First-principles data

When a Zn atom (with a share of the trapped electrons; neighbours O at 1.99, 2.00 and 2.06 Å; nearest metal Ga at 2.56 Å; 4.32 Å from the defect) at interstitial H (charge -1; as a hydroxyl; nearest metals Ga at 2.4 Å, Ga at 2.4 Å, Ga at 2.7 Å, Zn at 2.8 Å and Ga at 3.1 Å) in amorphous oxide of Ga and Zn in the atomic ratio 2:1 is calculated with HSE06 on r2SCAN geometries (remark: such values missed their lab check; a learned potential made the glass; metals trap two of the electrons; includes a lasting rearrangement of the glass; the sign means little, as η is near 1), the ⁶⁷Zn quadrupole coupling C_Q (eQV_zz/h) is -13.4 MHz and the EFG asymmetry parameter η is 0.92.

We ran DFT-r2SCAN on a Zn atom (bonded to 5 O at 1.96 to 2.26 Å) in amorphous In-Ga-Zn oxide (In:Ga:Zn = 1:4:1) (defect-free, quenched sample 8) (remark: such values missed their lab check; a learned potential made the glass) and found that its ⁶⁷Zn quadrupole coupling C_Q (eQV_zz/h) is -28.6 MHz and its EFG asymmetry parameter η is 0.21.

We ran LAK on r2SCAN geometries on a Zn atom (bonded to 4 O; 3.74 Å from the defect) at an O vacancy (charge 0; the missing O was bonded to 4 Zn; nearest metals Zn at 1.5 Å, Zn at 1.6 Å, Zn at 1.7 Å, Zn at 2.9 Å and Zn at 3.2 Å) in amorphous InGaZnO_x (In/Ga/Zn molar ratio 5/1/6) (remark: such values missed their lab check; a learned potential made the glass) and found that its ⁶⁷Zn quadrupole coupling C_Q (eQV_zz/h) is 23.8 MHz.

We ran DFT-r2SCAN on a Zn atom (bonded to 4 O at 1.93 to 2.05 Å) in amorphous oxide of In and Zn in the atomic ratio 1:1 (pristine structure from quench run 6) (remark: such values missed their lab check; a learned potential made the glass) and found that its ⁶⁷Zn quadrupole coupling C_Q (eQV_zz/h) is 17.5 MHz and its EFG asymmetry parameter η is 0.64.

We ran LAK on r2SCAN geometries on a Zn atom (bonded to 4 O; 3.16 Å from the defect) at an O vacancy holding one H (charge -1; as H on metal; the missing O was bonded to 5 Zn; nearest metals Zn at 2.0 Å, Zn at 2.0 Å, Zn at 2.2 Å, Zn at 2.4 Å and Zn at 2.5 Å) in amorphous oxide of Ga and Zn in the atomic ratio 1:5 (remark: such values missed their lab check; a learned potential made the glass; it may ionize in a larger cell; metals trap two of the electrons, and in HSE06 such forms are almost never as stable as charge +1) and found that its ⁶⁷Zn quadrupole coupling C_Q (eQV_zz/h) is -12.2 MHz.

We ran HSE06 on r2SCAN geometries on a Zn atom (bonded to 4 O; 4.00 Å from the defect) at an O vacancy (charge +2; the missing O was bonded to 4 Zn; nearest metals Zn at 1.9 Å, Zn at 1.9 Å, Zn at 2.1 Å, Zn at 2.3 Å and Zn at 3.4 Å) in amorphous In-Zn oxide (In:Zn = 1:5) (remark: such values missed their lab check; a learned potential made the glass; includes a lasting rearrangement of the glass) and found that its ⁶⁷Zn quadrupole coupling C_Q (eQV_zz/h) is 14.2 MHz.

We ran DFT-r2SCAN on a Zn atom (bonded to 4 O; 3.98 Å from the defect) at an O vacancy holding two H (charge 0; as two H on metals; the missing O was bonded to 1 In and 2 Ga; nearest metals Ga at 2.1 Å, In at 2.1 Å, Ga at 2.4 Å, Ga at 3.2 Å and In at 3.7 Å) in amorphous In-Ga-Zn oxide (In:Ga:Zn = 3:2:1) (remark: such values missed their lab check; a learned potential made the glass) and found that its ⁶⁷Zn quadrupole coupling C_Q (eQV_zz/h) is 27.0 MHz and its EFG asymmetry parameter η is 0.71.

When a Zn atom (bonded to 4 O; 3.68 Å from the defect) at an O vacancy (charge +2; the missing O was bonded to 1 Ga and 2 Zn; nearest metals Zn at 1.8 Å, Ga at 2.4 Å, Zn at 2.5 Å, Zn at 2.7 Å and Ga at 2.8 Å) in amorphous InGaZnO_x (In/Ga/Zn molar ratio 1/3/6) is calculated with DFT-r2SCAN (remark: such values missed their lab check; a learned potential made the glass; includes a lasting rearrangement of the glass), the ⁶⁷Zn quadrupole coupling C_Q (eQV_zz/h) is 21.7 MHz and the EFG asymmetry parameter η is 0.57.

When a Zn atom (bonded to 4 O; 3.44 Å from the defect) at interstitial H (charge -1; as a hydroxyl; nearest metals Zn at 2.5 Å, In at 2.6 Å, Zn at 2.9 Å, In at 2.9 Å and Zn at 3.4 Å) in amorphous InGaZnO_x (In/Ga/Zn molar ratio 1/1/4) is calculated with HSE06 on r2SCAN geometries (remark: such values missed their lab check; a learned potential made the glass; metals trap two of the electrons, and in HSE06 such forms are almost never as stable as charge +1; includes a lasting rearrangement of the glass; the sign means little, as η is near 1), the ⁶⁷Zn quadrupole coupling C_Q (eQV_zz/h) is -21.0 MHz.

When a Zn atom (bonded to 4 O; 2.42 Å from the defect) at interstitial H (charge +1; as a hydroxyl; nearest metals Zn at 2.3 Å, Zn at 2.4 Å, Ga at 2.5 Å, Zn at 2.5 Å and Zn at 2.5 Å) in amorphous oxide of Ga and Zn in the atomic ratio 1:2 is calculated with DFT-r2SCAN (remark: such values missed their lab check; a learned potential made the glass), the ⁶⁷Zn quadrupole coupling C_Q (eQV_zz/h) is -14.3 MHz and the EFG asymmetry parameter η is 0.89.

When a Zn atom (neighbours O at 1.87, 2.00, 2.04 and 2.15 Å; nearest metal In at 3.11 Å; 2.43 Å from the defect) at interstitial H (charge +1; as a hydroxyl; nearest metals Zn at 2.4 Å, Zn at 2.5 Å, In at 2.6 Å, Ga at 2.6 Å and Ga at 2.8 Å) in amorphous InGaZnO_x (In/Ga/Zn molar ratio 4/1/1) is calculated with DFT-r2SCAN (remark: such values missed their lab check; a learned potential made the glass), the ⁶⁷Zn quadrupole coupling C_Q (eQV_zz/h) is -28.6 MHz and the EFG asymmetry parameter η is 0.37.

We ran HSE06 on r2SCAN geometries on a Zn atom (bonded to 4 O; 3.30 Å from the defect) at an O vacancy (charge 0; the missing O was bonded to 1 In and 2 Ga; nearest metals Ga at 1.6 Å, Ga at 1.8 Å, In at 2.5 Å, Ga at 3.0 Å and Zn at 3.2 Å) in amorphous InGaZnO_x (In/Ga/Zn molar ratio 1/3/2) (remark: such values missed their lab check; a learned potential made the glass) and found that its ⁶⁷Zn quadrupole coupling C_Q (eQV_zz/h) is -24.0 MHz.

When a Zn atom (bonded to 4 O at 1.92 to 2.22 Å) (the higher in coupling of 2 such) in amorphous Ga-Zn oxide (Ga:Zn = 1:1) (defect-free, quenched sample 5) is calculated with DFT-r2SCAN (remark: such values missed their lab check; a learned potential made the glass), the ⁶⁷Zn quadrupole coupling C_Q (eQV_zz/h) is 29.4 MHz and the EFG asymmetry parameter η is 0.28.

When a Zn atom (bonded to 4 O at 1.96 to 2.02 Å) in amorphous oxide of In and Zn in the atomic ratio 1:2 (pristine structure from quench run 3) is calculated with HSE06 on r2SCAN geometries (remark: such values missed their lab check; a learned potential made the glass; the sign means little, as η is near 1), the ⁶⁷Zn quadrupole coupling C_Q (eQV_zz/h) is 11.5 MHz.

When a Zn atom (bonded to 4 O; 3.53 Å from the defect) at an O vacancy holding one H (charge +1; as H on metal; the missing O was bonded to 1 In, 1 Ga and 1 Zn; nearest metals Ga at 1.8 Å, Zn at 2.3 Å, In at 2.6 Å, Ga at 3.2 Å and Zn at 3.3 Å) in amorphous InGaZnO_x (In/Ga/Zn molar ratio 1/2/1) is calculated with HSE06 on r2SCAN geometries (remark: such values missed their lab check; a learned potential made the glass), the ⁶⁷Zn quadrupole coupling C_Q (eQV_zz/h) is 23.6 MHz.

When a Zn atom (bonded to 4 O at 1.88 to 2.19 Å) in amorphous oxide of Ga and Zn in the atomic ratio 5:1 (pristine structure from quench run 8) is calculated with DFT-r2SCAN (remark: such values missed their lab check; a learned potential made the glass), the ⁶⁷Zn quadrupole coupling C_Q (eQV_zz/h) is 31.8 MHz and the EFG asymmetry parameter η is 0.69.

We ran HSE06 on r2SCAN geometries on a Zn atom (bonded to 5 O at 1.93 to 2.14 Å) in amorphous InGaZnO_x (In/Ga/Zn molar ratio 2/1/2) (pristine structure from quench run 5) (remark: such values missed their lab check; a learned potential made the glass) and found that its ⁶⁷Zn quadrupole coupling C_Q (eQV_zz/h) is -12.5 MHz.

When a Zn atom (bonded to 4 O; 2.99 Å from the defect) at an O vacancy holding one H (charge -1; as H on metal; the missing O was bonded to 1 In and 3 Zn; nearest metals In at 1.5 Å, Zn at 1.8 Å, Zn at 1.9 Å, Zn at 2.2 Å and In at 3.3 Å) in amorphous In-Zn oxide (In:Zn = 1:3) is calculated with HSE06 on r2SCAN geometries (remark: such values missed their lab check; a learned potential made the glass; it may ionize in a larger cell; metals trap two of the electrons, and in HSE06 such forms are almost never as stable as charge +1), the ⁶⁷Zn quadrupole coupling C_Q (eQV_zz/h) is -28.1 MHz.

We ran HSE06 on r2SCAN geometries on a Zn atom (bonded to 4 O; to 5 O without the defect; 2.76 Å from the defect) at interstitial H (charge +1; as a hydroxyl; nearest metals Zn at 2.4 Å, Ga at 2.7 Å, Zn at 2.8 Å, Ga at 2.8 Å and Zn at 2.9 Å) in underdense amorphous InGaZnO<sub>4</sub> of density 5.53 g/cm³ (remark: such values missed their lab check; a learned potential made the glass) and found that its ⁶⁷Zn quadrupole coupling C_Q (eQV_zz/h) is 30.1 MHz.

We ran DFT-r2SCAN on a Zn atom (bonded to 3 O; to 4 O without the defect; 1.68 Å from the defect) at an O vacancy (charge 0; the missing O was bonded to 1 In, 1 Ga and 1 Zn; nearest metals Ga at 1.7 Å, Zn at 1.7 Å, In at 2.2 Å, In at 3.0 Å and Zn at 3.3 Å) in amorphous In-Ga-Zn oxide (In:Ga:Zn = 2:1:3) (remark: such values missed their lab check; a learned potential made the glass) and found that its ⁶⁷Zn quadrupole coupling C_Q (eQV_zz/h) is -11.0 MHz and its EFG asymmetry parameter η is 0.39.